Computed values

With transition-state theory on HSE06-D3(BJ)//r2SCAN+rVV10, we obtain for the reaction OH* + Si(OH)(OtBu)3 → C12H27O4Si* + H2O (Si(OH)(OtBu)3 = tris(tert-butoxy)(hydroxy)silane) on a-SiO₂ with an OH site density of 4.1 sites/nm² (A = 1.45 nm², P = 10 Pa) (remark: not checked against measurements; one patch of a glass that a learned potential made; the slab has a lower form; with estimated vibrations) an Ea,des of the gaseous product at 250 °C (Arrhenius) of 0.61 eV and a log10 of the desorption rate constant of the gaseous product in s⁻¹ at 250 °C of 6.3.